Dy₃Ga₅O₁₂ garnet | r²SCAN | mean Bader basin volume V_Bader of Dy: 12.9 Å³ | mean Bader basin volume V_Bader of Ga: 8.0 Å³ | mean Bader basin volume V_Bader of O: 12.7 Å³
AgTiS₂ (R3̄m) | r²SCAN | mean Bader basin volume V_Bader of Ag: 23.3 Å³ | mean Bader basin volume V_Bader of Ti: 9.0 Å³ | mean Bader basin volume V_Bader of S: 22.3 Å³
NaCaI3 (P-6c2) | r2SCAN+rVV10 | mean Bader basin volume V_Bader of Na: 10.2 Å³ | mean Bader basin volume V_Bader of Ca: 14.5 Å³ | mean Bader basin volume V_Bader of I: 54.2 Å³
Cs₄PtP₂ (R3̄m) | r2SCAN+rVV10 | mean Bader basin volume V_Bader of Cs: 40.6 Å³ | mean Bader basin volume V_Bader of Pt: 33.1 Å³ | mean Bader basin volume V_Bader of P: 40.9 Å³
CePt₃Be₂ (P6/mmm) | r²SCAN | mean Bader basin volume V_Bader of Ce: 18.9 Å³ | mean Bader basin volume V_Bader of Pt: 23.0 Å³ | mean Bader basin volume V_Bader of Be: 2.3 Å³
Ti₂InS (R3m) | r²SCAN | mean Bader basin volume V_Bader of Ti: 11.9 Å³ | mean Bader basin volume V_Bader of In: 27.3 Å³ | mean Bader basin volume V_Bader of S: 19.5 Å³
BiUTe (P4/nmm) | r2SCAN+rVV10 | mean Bader basin volume V_Bader of Bi: 31.2 Å³ | mean Bader basin volume V_Bader of U: 23.6 Å³ | mean Bader basin volume V_Bader of Te: 36.9 Å³
Ca₅PtAg₄ (P4/mmm) | r²SCAN | mean Bader basin volume V_Bader of Ca: 14.5 Å³ | mean Bader basin volume V_Bader of Pt: 32.8 Å³ | mean Bader basin volume V_Bader of Ag: 33.7 Å³
Ag6IrF12 (R-3) | r²SCAN | mean Bader basin volume V_Bader of Ag: 18.2 Å³ | mean Bader basin volume V_Bader of Ir: 12.4 Å³ | mean Bader basin volume V_Bader of F: 13.4 Å³
Mg₆RhCu₅ (Cmmm) | r²SCAN | mean Bader basin volume V_Bader of Mg: 5.7 Å³ | mean Bader basin volume V_Bader of Rh: 29.2 Å³ | mean Bader basin volume V_Bader of Cu: 23.5 Å³
C7H3FIN (P-1) | r2SCAN+rVV10 | mean Bader basin volume V_Bader of C: 10.3 Å³ | mean Bader basin volume V_Bader of H: 6.7 Å³ | mean Bader basin volume V_Bader of N: 21.7 Å³ | mean Bader basin volume V_Bader of I: 46.6 Å³ | mean Bader basin volume V_Bader of F: 16.7 Å³
AgMnPtO₆ (C2/c) | r²SCAN | mean Bader basin volume V_Bader of Ag: 13.9 Å³ | mean Bader basin volume V_Bader of Mn: 6.5 Å³ | mean Bader basin volume V_Bader of Pt: 11.6 Å³ | mean Bader basin volume V_Bader of O: 11.3 Å³